First-principles data

| formula | space group | system | theory | CBM effective mass [m_e] |
|---|---|---|---|---|
| CuK₂Sb | #63 | (001)-plane biaxial strain: +2%, cell clamped out of plane | DFT-PBEsol | 0.41 |